DFT (r2SCAN) gives the (101) surface plane of NiPt2 (space group I4/mmm) (top layer a half layer of Ni, then Pt) a scalar surface stress ½ Tr f (positive if tensile) of 2.0 N/m.
DFT (r2SCAN) predicts that the (101) surface plane of YPd5Al2 (space group I4/mmm) (top layer a half layer of Pd, then Pd and Al) has a scalar surface stress ½ Tr f (positive if tensile) of 1.4 N/m.
DFT (r2SCAN) predicts that the (101) surface plane of HoZn3 (space group Pnma) (top layer Zn, then Ho) has a scalar surface stress ½ Tr f (positive if tensile) of 0.5 N/m.
DFT (r2SCAN) predicts that the (100) surface plane of Ca4BiPO (space group I4mm) (top layer Ca4BiPO, then Ca4BiPO) has a scalar surface stress ½ Tr f (positive if tensile) of 0.5 N/m.
r2SCAN+rVV10 predicts that the (110) surface plane of Ag3BiTe4 (space group C2/m) (top layer a half layer of Ag, then 2 Te) has a scalar surface stress ½ Tr f (positive if tensile) of -0.1 N/m.
DFT (r2SCAN) gives the (113) surface plane of La2IrIn8 (space group P4/mmm) (top layer 2 In, then LaIn) a scalar surface stress ½ Tr f (positive if tensile) of 0.9 N/m.
DFT (r2SCAN) gives the (11-20) surface plane of MgZn4S5 (space group P3m1) (top layer MgZn4S5, then MgZn4S5) a scalar surface stress ½ Tr f (positive if tensile) of 0.2 N/m.
r2SCAN+rVV10 predicts that the (100) surface plane of Cu(IO3)2 (space group P2_1/m) (top layer O, then I and 4 O) has a scalar surface stress ½ Tr f (positive if tensile) of 0.5 N/m.
DFT (r2SCAN) gives the (0001) surface plane of hcp Er (top layer Er, then Er) a scalar surface stress ½ Tr f (positive if tensile) of 0.9 N/m.
DFT (r2SCAN) gives the (001) surface plane of Cu2NiF5 (space group Cmcm) (top layer Cu, then F) a scalar surface stress ½ Tr f (positive if tensile) of 0.4 N/m.
DFT (r2SCAN) predicts that the (001) surface plane of BaPd4B (space group Pnma) (top layer Pd, then Ba) has a scalar surface stress ½ Tr f (positive if tensile) of 0.5 N/m.
DFT (r2SCAN) predicts that the (103) surface plane of Ba2CaCu2HgO6 (Hg1212) (top layer a half layer of CaHg, then CuO) has a scalar surface stress ½ Tr f (positive if tensile) of 0.9 N/m.
DFT (r2SCAN) predicts that the (100) surface plane of Au3In (space group Pmmn) (top layer Au3In, then Au3In) has a scalar surface stress ½ Tr f (positive if tensile) of 3.7 N/m.
r2SCAN+rVV10 predicts that the (010) surface plane of CsSmMnSe3 (space group Cmcm) (top layer Cs, then 2 Se) (remark: 4f levels left out) has a scalar surface stress ½ Tr f (positive if tensile) of -0.1 N/m.
DFT (r2SCAN) predicts that the (001) surface plane of Pd5ZnSe (space group P4/mmm) (top layer a half layer of Se, then 2 Pd) has a scalar surface stress ½ Tr f (positive if tensile) of 1.6 N/m.
r2SCAN+rVV10 predicts that the (100) surface of ReOF4 (space group C2/c) (ending in half a plane of F over F, 2 F, Re, OF, Re and OF) has a scalar surface stress ½ Tr f (positive if tensile) of 0.0 N/m.
DFT (r2SCAN) gives the (001) surface of SrCu3O4 (space group Cmmm) (ending in half a plane of Sr over Cu3O4) a scalar surface stress ½ Tr f (positive if tensile) of -0.3 N/m.
r2SCAN+rVV10 gives the (10-11) surface plane of TlBi2 (space group P6/mmm) (top layer Bi, then Tl) a scalar surface stress ½ Tr f (positive if tensile) of 0.5 N/m.
DFT (r2SCAN) predicts that the (100) surface of Hg2P3Cl (space group C2/c) (ending in Hg over P) has a scalar surface stress ½ Tr f (positive if tensile) of -0.3 N/m.
DFT (r2SCAN) gives the (101) surface plane of Ni2B (space group I4/mcm) (top layer Ni, then B) a scalar surface stress ½ Tr f (positive if tensile) of 3.7 N/m.
DFT (r2SCAN) gives the (001) surface plane of BaMg2Si2 (space group I4/mmm) (top layer a half layer of Ba, then Si) a scalar surface stress ½ Tr f (positive if tensile) of 0.9 N/m.
DFT (r2SCAN) predicts that the (101) surface plane of YTi2Al4 (space group I4/mmm) (top layer 2 Al, then Ti) has a scalar surface stress ½ Tr f (positive if tensile) of 0.6 N/m.
r2SCAN+U gives the (010) surface plane of CoMn(PO4)2 (space group P2_1/m) (top layer 2 O, then CoMnP2O4) a scalar surface stress ½ Tr f (positive if tensile) of -0.2 N/m.
DFT (r2SCAN) predicts that the (100) surface of TiCuGe2 (space group P4/nmm) (ending in TiCuGe2 over TiCuGe2) has a scalar surface stress ½ Tr f (positive if tensile) of 1.5 N/m.